Simulation summary

r2SCAN on r2SCAN+rVV10 geometries predicts that a C atom (in C2H4O2; bonded to 2 O and C, and to C of the surface) of reacted acetic acid (turned into C3H7O2 (with CH3 from the slab, on Si)) on SiO2 (amorphous, Si-CH3 coverage 4.1 nm⁻²) (coverage 0.69 × 10¹⁴ cm⁻²) (remark: one small patch, and a learned potential made the glass; other products may be lower) has a Bader charge of C (ground state) of 1.03 e, a Bader charge of C (with the core hole, counting its charge) of -0.06 e and an adsorbate's gain of Bader electrons with the core hole (which overstates the charge transfer) of 0.65.

r2SCAN on r2SCAN+rVV10 geometries gives a C atom (in a molecule with no bond to the surface; bonded to H, O and 2 C) of intact adsorbed iPrOH on hydroxylated α-Al2O3 (0001) facet with bridge-bonded OH at a surface concentration of 15.3/nm² (coverage 0.73 × 10¹⁴ cm⁻²) a Bader charge of C (ground state) of 0.65 e, a Bader charge of C (with the core hole, counting its charge) of -0.55 e and an adsorbate's gain of Bader electrons with the core hole (which overstates the charge transfer) of 0.08.